[HISS+SOC] Sc2GaSn3, (001) film, about 8 Å thick (on the ordered crystal's own axes), with Al for the outermost Sn: theoretical VBM–CBM gap = 0.0 eV
[DFT-r2SCAN] CuCoNiO4 (space group Imma), neutral Cu vacancy, 28-atom cell: total spin magnetic moment of the cell = 1 μ_B, maximum local spin moment = 0.582 μ_B
[DFT-PBEsol] trigonal La3O8 (space group P-31m): theoretical VBM–CBM gap = 0.0 eV
[PET-OMAD-S+D3(BJ) (machine-learned potential)] CdHg2Se3 (space group Cmc21): formation energy from the elements = -0.2 eV per atom
[DFT-PBEsol] cubic Ba2MgBiO6 (space group Fm-3m): DOS near E_F (about ±0.4 eV) = 0.719 states/eV per atom
[DFT-PBEsol] WPtCu (space group P4/nmm) (remark: without LO-TO splitting): highest-frequency Γ mode without LO–TO splitting = 236 1/cm
[DFT-r2SCAN] monoclinic InGa2As2Sb (space group Cm), (010)-oriented surface, thickness t = 8.4 Å: surface energy γ = 0.6 J/m^2
[DFT-r2SCAN] MgHg5SeTe5 (space group P1), P substituting for Te (site 2 of 5), 1 in 15: substitutional energy = 1.1 eV
[rVV10] V4Se7S (space group P3m1): mean atomic volume = 21 Å3/atom
[HSE12s] orthorhombic Zr2Zn3 (space group Fdd2), (100)-oriented surface, thickness t = 9.3 Å (remark: doubtful: it includes the strain energy of another functional's geometry): surface energy γ = 1.8 J/m^2
[vdW-DF3-opt1] trigonal CsTlZn2Sb2 (space group P-3m1) (remark: doubtful: it includes the strain energy of another functional's geometry): formation energy from the elements = -0.2 eV per atom
[r2SCAN+rVV10] cubic Sn6SiO8 (space group F-43m) (remark: doubtful: it includes the strain energy of another functional's geometry): formation energy from the elements = -1.7 eV per atom
[r2SCAN+SOC] monoclinic La4RuAu (space group C2/c), (010)-oriented surface, thickness t = 12.7 Å: vacuum work function = 3.0 eV
[AM05] tetragonal W2Si (space group I4/mcm), Si-site Ga (Ga_Si), sublattice concentration 1/8: DOS near E_F (about ±0.4 eV) = 0.601 states/eV per atom
[DFT-r2SCAN] tetragonal CoPtCu2 (space group I4/mmm), (100)-oriented surface, thickness t = 3.6 Å: DOS near E_F (about ±0.2 eV) = 0.643 states/eV per atom, degree of spin polarisation around E_F = -52.97 %, maximum local spin moment = 2.169 μ_B
[MS-PBEl] fluorite protactinium(IV) oxide (remark: doubtful: it includes the strain energy of another functional's geometry): formation energy from the elements = -3.4 eV per atom
[DFT-HSE06] Cs2BaSn2Te4 (space group C2/m), neutral Ba interstitial, 27-atom cell: maximum atomic displacement in the host lattice = 1.548 Å
[DFT-r2SCAN] GeSiO4 (space group P21/c): a-axis length = 5.104 Å, cell length b = 4.309 Å, c lattice constant = 5.104 Å, density = 5.335 g/cm^3, mean distance to the closest neighbouring atom = 1.783 Å, lattice parameter β (conventional cell) = 114.0 °
[DFT (LDA)] cubic MgLaCuGa (space group F-43m), neutral Ga vacancy (V_Ga), pure-element reservoirs, 32-atom supercell (remark: doubtful: it includes the strain energy of another functional's geometry): defect formation enthalpy ΔH_f = 1.1 eV
[MGGAC] L12 TiAl3 (space group Pm-3m), Mg substituting for Ti, 1 in 8: DOS near E_F (about ±0.4 eV) = 0.487 states/eV per atom
[DFT-r2SCAN] trigonal potassium bismuth disulfide (space group P-3m1), (10-10)-oriented surface, thickness t = 14.0 Å: ionization energy = 5.2 eV
[DFT-r2SCAN] monoclinic KH3Cu2Se2O10 (space group C2/m), neutral H vacancy (V_H) (2-fold site), 36-atom supercell (remark: doubtful: the moment doesn't fit the electron count, so bands are partly filled on this k-mesh): theoretical widest band gap in the vicinity of the Fermi level = 1.472 eV, theoretical energy separation between the highest filled and lowest empty states = 0.000 eV
[MS0] orthorhombic In5Al3Sb8 (space group Amm2), Sb-site Sn (Sn_Sb) (site 4 of 6), sublattice concentration 1/16: substitutional energy = 0.9 eV
[r2SCAN+rVV10] monoclinic cobaltic chloride (space group C2/m), two-dimensional crystal, 2-layer slab: E_vac − E_CBM = 5.4 eV
[DFT-r2SCAN] tetragonal ZrTi2Pt9 (space group P4/mmm), Ti-site Cr (Cr_Ti), sublattice concentration 1/4 (remark: doubtful: the average over energy may be far from the value at the Fermi level itself, and can even change the other way): DOS near E_F (about ±0.4 eV) = 0.458 states/eV per atom
[DFT-HSE06] rhombohedral Sc6AlN7 (space group R-3): theoretical widest band gap in the vicinity of the Fermi level = 1.205 eV, theoretical energy separation between the highest filled and lowest empty states = 1.205 eV
[DFT-PBEsol] tetragonal U2Co2Al (space group P4/mbm), (100)-oriented surface, thickness t = 3.5 Å: surface energy γ = 2.3 J/m^2
[TM] tetragonal ScMnSi (space group P4/nmm): DOS near E_F (about ±0.2 eV) = 0.636 states/eV per atom, degree of spin polarisation around E_F = -11.86 %, maximum local spin moment = 2.059 μ_B
[vdW-DF-cx] D022 niobium trialuminide, (100)-oriented surface, thickness t = 5.7 Å (remark: doubtful: it includes the strain energy of another functional's geometry): surface energy γ = 2.4 J/m^2
[DFT-PBEsol] monoclinic Sn3AsTe2 (space group C2/m), (001)-oriented surface, thickness t = 19.7 Å: DOS near E_F (about ±0.2 eV) = 0.421 states/eV per atom
[DFT (LDA)] shandite Co3Sn2Se2 (space group R-3m), neutral Co on the Se site (Co_Se), 28-atom supercell (remark: doubtful): total spin magnetic moment of the cell = 6.067 μ_B
[r2SCAN+D3(BJ)-ATM] monoclinic TaS4 (space group C2/c), S-site Se (Se_S) (site 4 of 4), sublattice concentration 1/32: substitutional energy = 0.3 eV